Computed values

ordered NiSe0.5S0.5 (P21/m) was studied in r²SCAN+rVV10, where its maximum atomic magnetic moment μ_max equals 0.81 μB, its μ_0M_s equals 0.00 T, its spin polarization ratio at the Fermi energy (absolute value) equals 0.00 % and its lowest energy among non-FM spin configurations, referenced to FM equals -13 meV per magnetic atom. Within r2SCAN, Fe3GaN4 (I-42m) is found to have a maximum atomic magnetic moment μ_max of 3.27 μB and a μ_0M_s of 0.00 T. As3Mn7 (C2) was studied in r²SCAN+rVV10, where its maximum atomic magnetic moment μ_max equals 4.06 μB, its μ_0M_s equals 0.02 T, its spin polarization ratio at the Fermi energy (absolute value) equals 6 % and its lowest energy among non-FM spin configurations, referenced to FM equals -75 meV per magnetic atom. Ir2O6Sn (Pmn21) was studied in r²SCAN+rVV10 (remark: the magnetic order is undecided), where its maximum atomic magnetic moment μ_max equals 0.22 μB, its μ_0M_s equals 0.01 T, its spin polarization ratio at the Fermi energy (absolute value) equals 1 % and its lowest energy among non-FM spin configurations, referenced to FM equals 0.0 meV per magnetic atom. Within r2SCAN, HfCo2 (P63/mmc) is found to have a maximum atomic magnetic moment μ_max of 1.54 μB, a μ_0M_s of 0.65 T, a spin polarization ratio at the Fermi energy (absolute value) of 48 % and a lowest energy among non-FM spin configurations, referenced to FM of 11 meV per magnetic atom. HfPd6V (Fm-3m) was studied in r2SCAN, where its maximum atomic magnetic moment μ_max equals 1.91 μB, its μ_0M_s equals 0.17 T, its spin polarization ratio at the Fermi energy (absolute value) equals 62 % and its lowest energy among non-FM spin configurations, referenced to FM equals 13 meV per magnetic atom. NiGaTe2 (P-6m2) was studied in r²SCAN+rVV10 (remark: the magnetic order is undecided), where its maximum atomic magnetic moment μ_max equals 0.73 μB, its μ_0M_s equals 0.05 T, its spin polarization ratio at the Fermi energy (absolute value) equals 11 % and its lowest energy among non-FM spin configurations, referenced to FM equals 0.0 meV per magnetic atom. Within r2SCAN, lithium iron nitride (Li3FeN2) (Ia-3) is found to have a maximum atomic magnetic moment μ_max of 3.19 μB, a μ_0M_s of 0.00 T and a lowest energy among non-FM spin configurations, referenced to FM of -683 meV per magnetic atom. Mn3SSe2 (Cmcm) was studied in r²SCAN+rVV10, where its maximum atomic magnetic moment μ_max equals 4.28 μB, its μ_0M_s equals 0.00 T and its lowest energy among non-FM spin configurations, referenced to FM equals -205 meV per magnetic atom. Eu2Se5Y2 (C2/c) was studied in r2SCAN, where its maximum atomic magnetic moment μ_max equals 6.83 μB, its μ_0M_s equals 0.62 T, its spin polarization ratio at the Fermi energy (absolute value) equals 96 % and its lowest energy among non-FM spin configurations, referenced to FM equals 5 meV per magnetic atom. HfMnZn2 (P3m1) was studied in r2SCAN, where its maximum atomic magnetic moment μ_max equals 3.95 μB, its μ_0M_s equals 0.49 T, its spin polarization ratio at the Fermi energy (absolute value) equals 24 % and its lowest energy among non-FM spin configurations, referenced to FM equals 9 meV per magnetic atom. VTe2 (Pnnm) was studied in r²SCAN+rVV10, where its maximum atomic magnetic moment μ_max equals 2.40 μB, its μ_0M_s equals 0.00 T and its lowest energy among non-FM spin configurations, referenced to FM equals -19 meV per magnetic atom.